Computed values

- cadmoselite (CdSe), W_{Cd} center, 1/18 substitution: DD-r²SCANH (remark: doubtful) net spin moment of the cell 2 μB, largest spin moment on one atom 1.524 μB
- Cl₆K₂S (space group Fm-3m), Se_{Cl} center, 1/24 substitution: PBEsol net spin moment of the cell 1 μB, largest spin moment on one atom 0.453 μB